With RPBE on rescaled PBEsol geometries, we obtain for the solute In on the (111) surface of Ir (Fm-3m) (unreconstructed, with the B step (close-packed, with a triangular microfacet), on the vicinal (332) surface with terraces 12.5 Å wide, one In per 8.1 Å of step) (remark: the same calculation in r2SCAN+rVV10 missed its lab check) a step-edge binding energy Eb (most favourable terrace site to most favourable step site, positive for attraction to the step) of 0.56 eV, a change in step line energy upon In segregation from the terrace to the step edge of -68 meV/Å, a log₁₀(θ_step/θ_terrace) for the most favorable step and terrace sites in the dilute Boltzmann limit at 25 °C of 9.5, a log₁₀(θ_step/θ_terrace) for the most favorable step and terrace sites in the dilute Boltzmann limit at 200 °C of 6.0 and a log₁₀(θ_step/θ_terrace) for the most favorable step and terrace sites in the dilute Boltzmann limit at 400 °C of 4.2. Calculations on N atom adsorption on the (110) surface of cubic ruthenium monoaluminide (Pm-3m) ((5 4 -1) vicinal without reconstruction, 10.9 Å wide terraces separated by steps running along [1-11], N–N spacing 10.3 Å parallel to the steps) with RPBE on rescaled PBEsol geometries (remark: the same calculation in r2SCAN+rVV10 missed its lab check) yield a step-edge binding energy Eb (most favourable terrace site to most favourable step site, positive for attraction to the step) of 0.13 eV, a change in step line energy upon N segregation from the terrace to the step edge of -13 meV/Å, a log₁₀(θ_step/θ_terrace) for the most favorable step and terrace sites in the dilute Boltzmann limit at 25 °C of 2.2, a log₁₀(θ_step/θ_terrace) for the most favorable step and terrace sites in the dilute Boltzmann limit at 200 °C of 1.4 and a log₁₀(θ_step/θ_terrace) for the most favorable step and terrace sites in the dilute Boltzmann limit at 400 °C of 1.0. With RPBE on rescaled PBEsol geometries, we obtain for the silver impurity atom on the (111) facet of cubic elemental rhodium (Fm-3m) (close-packed B step (triangular riser) of the non-reconstructed (332) vicinal face, 12.3 Å terrace width, Ag line density 1 per 8.0 Å of step) (remark: the same calculation in r2SCAN+rVV10 missed its lab check) a step-edge binding energy Eb (most favourable terrace site to most favourable step site, positive for attraction to the step) of 0.37 eV, a change in step line energy upon Ag segregation from the terrace to the step edge of -45 meV/Å, a log₁₀(θ_step/θ_terrace) for the most favorable step and terrace sites in the dilute Boltzmann limit at 25 °C of 6.3, a log₁₀(θ_step/θ_terrace) for the most favorable step and terrace sites in the dilute Boltzmann limit at 200 °C of 3.9 and a log₁₀(θ_step/θ_terrace) for the most favorable step and terrace sites in the dilute Boltzmann limit at 400 °C of 2.8. Calculations on Cl atom adsorption on the (110) surface of cubic nickel monoaluminide (Pm-3m) ((5 4 -1) vicinal without reconstruction, 10.5 Å wide terraces separated by steps running along [1-11], Cl–Cl spacing 9.9 Å parallel to the steps) with DFT (PBEsol) (remark: the same calculation in r2SCAN+rVV10 missed its lab check) yield a step-edge binding energy Eb (most favourable terrace site to most favourable step site, positive for attraction to the step) of 0.63 eV, a change in step line energy upon Cl segregation from the terrace to the step edge of -64 meV/Å, a log₁₀(θ_step/θ_terrace) for the most favorable step and terrace sites in the dilute Boltzmann limit at 25 °C of 10.7, a log₁₀(θ_step/θ_terrace) for the most favorable step and terrace sites in the dilute Boltzmann limit at 200 °C of 6.7 and a log₁₀(θ_step/θ_terrace) for the most favorable step and terrace sites in the dilute Boltzmann limit at 400 °C of 4.7.